Computed values

(111) Y$_3$ScO$_6$ surface [Ibca] by G0W0@r²SCAN, with the vacuum from r²SCAN => electron affinity χ of the lowest-energy surface from G_0W_0 1.16 eV, IP (G0W0, most stable surface) 7.49 eV